{"compound": "Ge–O bond cleavage by HCl in the germanium silicate cluster model GeF₃-OSi(OH)₃ in aqueous solution", "system": "3 further explicit waters, etchant at 1 mol/L, its parts already together, associative path", "method": "ωB97M-V/C-PCM//B3LYP-D4", "remark": "this method missed its lab check", "G(TS5, Ge–O cleavage) − G(separated reactants) at 25 °C [kJ mol⁻¹]": -7.7, "Gibbs energy ΔG of the post-reactive complex relative to the reactants at infinite separation (25 °C) [kJ mol⁻¹]": -40.7}